DFT results

cubic MnPtAs(110) surface in F-43m, 10.5 Å thick | PBE (remark: doubtful: it includes the strain energy of another functional's geometry) | specific surface energy 1.02 J m-2
orthorhombic ordered Hf0.75Ti0.25O2(001) surface in Immm, 10.0 Å thick | LDA | specific surface energy 1.30 J m-2
wurtzite zinc telluride(10-10) surface, 7.5 Å thick | PET-OMAD-S (machine-learned potential) | specific surface energy 0.28 J m-2; vs experimental value: ZnTe (F-43m): surface energy 0.56 J/m² ((110) face, fracture energy, fracture experiments)
tetragonal TaNi2(001) surface in I4/mmm, 15.6 Å thick | PET-OMat-S (machine-learned potential) | specific surface energy 2.40 J m-2
B33 ZrNi(010) surface in Cmcm, 19.7 Å thick | EAM (force field) | specific surface energy 2.03 J m-2
cubic tin disulfide(001) surface in Fd-3m, 7.8 Å thick | PBE (remark: doubtful: it includes the strain energy of another functional's geometry) | specific surface energy 0.36 J m-2
211 MAX phase Nb2AlC(11-20) surface, 4.7 Å thick | PBE | specific surface energy 2.51 J m-2
hcp silver(0001) surface, 4.7 Å thick | r²SCAN (remark: doubtful: it includes the strain energy of another functional's geometry) | specific surface energy 0.85 J m-2; vs experimental value: Ag (Fm-3m): mean surface energy 1.14 J/m²
B2 potassium chloride(110) surface, 13.6 Å thick | PBEsol (remark: doubtful: it includes the strain energy of another functional's geometry) | specific surface energy 0.22 J m-2; vs experimental value: KCl (Fm-3m): surface energy 0.11 J/m² (298 K)
monoclinic Si4C3Ge(010) surface in Cm, 6.4 Å thick | PBEsol (remark: doubtful: it includes the strain energy of another functional's geometry) | specific surface energy 1.14 J m-2
ferroelectric lithium tantalate(11-20) surface in R3c, 7.7 Å thick | PBEsol | specific surface energy 1.44 J m-2
Cd4HgTe5 in I-4, (100) surface, 5.1 Å film | PBEsol | specific surface energy 0.40 J m-2
Ta2MoCo9 in R-3m, (0001) surface, 6.1 Å film | PBEsol | specific surface energy 3.11 J m-2
TiNbCN in R3m, (11-20) surface, 9.2 Å film | PBE (remark: doubtful: it includes the strain energy of another functional's geometry) | specific surface energy 2.80 J m-2
tetragonal ordered W0.25Mo0.75(110) surface in P4/mmm, 8.9 Å thick | PBEsol | specific surface energy 3.21 J m-2
rock-salt SnTe in Fm-3m, (001) surface, 9.4 Å film | revPBE (remark: doubtful: it includes the strain energy of another functional's geometry) | specific surface energy 0.13 J m-2